h-boron nitride (space group P63/mmc), -0.75% axial strain in the [1-100] direction by GFN1-xTB (tight binding) -> lowest optical phonon at the zone centre (negative if imaginary) 10.13 cm⁻¹